formula & system & theory & remark & core-level Ru 3d5/2 binding energy (from the Fermi level, calibrated to one measured line) [eV] & core-level Ru 3d5/2 binding-energy shift (relative to the substrate's own line) [eV] \\
\hline
Ru(0001) (clean surface) & surface Ru atom (bonded to 9 Ru, and to Mo of the adsorbate; level with the adsorbate-free surface's top heavy atom) beside the adsorbed product of the step MoCl4* → MoCl3* + Cl* (earlier: MoCl5 dissociates at its bond to Cl), coverage 0.99 per nm² & RPBE ΔSCF on r²SCAN+rVV10 geometries & its lab check passed, but had no case like this; the product may have lower forms & 280.03 & 0.03 \\